First-principles data

When Ti₃MoCo₂(110) surface (Fmm2, no. 42) (6.4 Å film) is calculated with PET-OMat-S (machine-learned potential), the E_surf is 2.3 J/m^2.
When the (100) surface of In2AlP2As (Imm2) (4.2 Å film) is calculated with PET-OMat-S+D3(BJ) (machine-learned potential), the E_surf is 0.7 J/m^2.
Experiment gives TiO2 (rutile, P42/mnm) a mean surface energy of 2.2 J/m² (anhydrous surface). We ran LDA on a (110)-oriented surface of rutile (TiO₂) (12.9 Å film) and found that its E_surf is 0.8 J/m^2.
In experiments on Al (Fm-3m), the mean surface energy is 1.14 J/m² (in ultra high vacuum or helium). We ran SevenNet-0 (machine-learned potential) on fcc Al(001) surface (10.1 Å film) and found that its E_surf is 0.7 J/m^2.